DFT results

Ba2NbTiO6 (P4/mmm) by PBE → density of states N(E) averaged over approximately EF ± 0.4 eV 0.202 states/eV per atom
Re3Ir (I4/mmm), neutral missing Re atom (v_Re) (site 2 of 2), supercell size: 32 atoms by r2SCAN → density of states N(E) averaged over approximately EF ± 0.4 eV 0.750 states/eV per atom
orthorhombic nickel monogermanide, (010) face, d_slab = 5.1 Å by PBEsol → density of states N(E) averaged over approximately EF ± 0.4 eV 0.529 states/eV per atom
rutile vanadium(IV) oxide, neutral missing O atom (Va_O), supercell size: 24 atoms by PBEsol → density of states N(E) averaged over approximately EF ± 0.4 eV 0.570 states/eV per atom, spin polarization near the Fermi level 48.86 %, maximum site-projected spin moment 1.326 μ_B
ScCuSi (P-62m), In substituting for Si (next to 6 Cu and 3 Sc), 1 in 9 by LDA → density of states N(E) averaged over approximately EF ± 0.4 eV 0.309 states/eV per atom
6R-calcium disilicide (R-3m), substitutional Al impurity at the Si site (Al_Si) (site 1 of 2), site fraction 1/16 by PBEsol → density of states N(E) averaged over approximately EF ± 0.4 eV 0.197 states/eV per atom
Si2CGe (P3m1), substitutional Bi impurity at the Ge site (Bi_Ge), site fraction 1/9 by LDA → density of states N(E) averaged over approximately EF ± 0.4 eV 0.268 states/eV per atom
Hf4C3N (R-3m), neutral missing C atom (v_C) (site 1 of 2), supercell size: 32 atoms by PBEsol → density of states N(E) averaged over approximately EF ± 0.4 eV 0.204 states/eV per atom